formula	symmetry	case	method	electron affinity (EA) [eV]
Tl₂O	R-3m, rhombohedral	isolated sheet, 3L	HSE03	3.89